ScAl (Pm-3m), Be on Al's site by PBEsol on r2SCAN geometries (remark: not checked against measurements) => solution energy (against bulk Be and bulk Al) 0.78 eV
amorphous 2:3:1 indium-gallium-zinc oxide, O atom (bonded to 3 In; 2.18 Å from the defect) at an O vacancy (charge +2; the missing O was bonded to 2 In, 1 Ga and 1 Zn; nearest metals In at 2.1 Å, Ga at 2.2 Å, In at 2.3 Å, Zn at 2.6 Å and In at 3.2 Å) by HSE06 on r2SCAN geometries (remark: such values missed their lab check; a learned potential made the glass) => quadrupole coupling C_Q of ¹⁷O 6.56 MHz